Calculations on the initial uptake of RuO4 after the inhibitor thiophene (100 Pa; a layer with a one-molecule gap in each cell wherever it stays) on pair of bare Ru(0001) and, as its reference, amorphous SiO₂ with 4.1 OH/nm² (precursor pressure at the surface 10 Pa) with transition-state theory on r2SCAN+rVV10 (no better than guessing on published processes) (remark: this method missed its lab check on sticking probabilities; first steps on ideal surfaces, not a film's selectivity; one patch of a glass that a learned potential made; the limits are for a further step that takes 1 s or no time; the slab has a lower form; this approach missed its lab check on selectivity; uptake on Ru(0001) may be too high) yield a lower limit of log_10[R_uptake(Ru(0001))/R_uptake(SiO₂)] at 150 °C of 11.3, a lower limit of log_10[R_uptake(Ru(0001))/R_uptake(SiO₂)] at 250 °C of 10.0, a lower limit of log_10[R_uptake(Ru(0001))/R_uptake(SiO₂)] at 350 °C of 9.1, an upper limit of log10(R_Ru(0001)/R_SiO₂) for uptake at 150 °C of 23.4, an upper limit of log10(R_Ru(0001)/R_SiO₂) for uptake at 250 °C of 22.0 and an upper limit of log10(R_Ru(0001)/R_SiO₂) for uptake at 350 °C of 21.1.